formula & space group & case & method & remark & result & measured \\
\hline
MgSc2O4 & R3m & on the lattice of MgGa2O4 & HSE06+BSE & - & binding energy of the lowest direct exciton 0.736 eV; energy of the lowest bright exciton 5.304 eV; refractive index at 589 nm with excitons 1.964 & - \\
Al2B3N5 & I-4m2 & at 2 GPa & HSE06+BSE & - & binding energy of the lowest direct exciton 0.332 eV; refractive index at 589 nm with excitons 2.107 & - \\
MgCN2 & R-3m & +2% biaxial strain in the (11-20) plane & HSE06+BSE & - & binding energy of the lowest direct exciton 1.629 eV; refractive index at 589 nm with excitons 1.923 & - \\
Bi2WO6 & Aea2 & at 6 GPa & HSE06+BSE & - & binding energy of the lowest direct exciton 0.351 eV & - \\
wurtzite BeO & P63mc & +0.75% biaxial strain in the (11-20) plane & HSE06+BSE & - & binding energy of the lowest direct exciton 0.651 eV; energy of the lowest bright exciton 8.740 eV; refractive index at 589 nm with excitons 1.794 & unstrained BeO (hexagonal, P63mc): refractive index 1.719 (293 K); unstrained BeO (wurtzite, P63mc): exciton binding energy 175 meV \\
La2CN2O2 & P-3m1 & - & HSE06+BSE & doubtful & binding energy of the lowest direct exciton 0.774 eV; refractive index at 589 nm with excitons 2.088 & - \\
RbMgTlF4 & I4mm & - & HSE06+BSE & - & binding energy of the lowest direct exciton 0.970 eV; energy of the lowest bright exciton 4.381 eV; refractive index at 589 nm with excitons 1.811 & - \\
ordered Zn0.5Cd0.5O2 & P21/c & - & HSE06+BSE & - & binding energy of the lowest direct exciton 0.815 eV; energy of the lowest bright exciton 3.201 eV; refractive index at 589 nm with excitons 1.992 & - \\